DFT results

Task: estimate the r2SCAN+rVV10 result for the etch step (*Si)SiF3 → *SiF + SiF2(g) (SiF2 leaving; once the site has reacted with 2 HF) on Si(111), with one H on each top Si atom (1.15 nm² cell).
Answer: r(Si–F) for the newly formed bond, product 1.63 Å